Simulation summary

| Formula | Space group | System | Method | Remark | Result | experimental value |
|---|---|---|---|---|---|---|
| HgTe | P63/mmc, No. 194 | - | PBEsol | doubtful: it relaxed to a cell whose proportions differ from the given one's by over 8% | E_form -0.02 eV atom⁻¹ | HgTe (F-43m): formation enthalpy -33.9 kJ/mol (298 K) |
| LiBeAs | P4/nmm, No. 129 | ε_[100] = +2%, uniaxial | PET-OMat-S (machine-learned potential) | without LO-TO splitting | maximum zone-center phonon frequency (no LO-TO splitting) 546 cm^-1 | - |